compound  space group  theory  remark  E_f [eV atom⁻¹]
hexagonal Ti2Sn  P63/mmc  optB88-vdW  -  -0.33
triclinic CsYIn2I5Br  P1  DFT (PBEsol)  -  -1.26
trigonal Sc3Al2GaN6  P3m1  DFT-LDA  doubtful: it includes the strain energy of another functional's geometry  -1.61
trigonal Zr2PdNi3Al2  P3m1  optB86b-vdW  -  -0.68
rhombohedral MgCdZnTe3  R3m  DFT (r2SCAN)  -  -0.71
TiRu5Si4  P4/mmm  BEEF-vdW  -  -0.65
cubic Mg3Al  Pm-3m  DFT (r2SCAN)  -  0.02
GaNbO4  P2/c  hybrid DFT (HSE06)  doubtful: it includes the strain energy of another functional's geometry  -2.47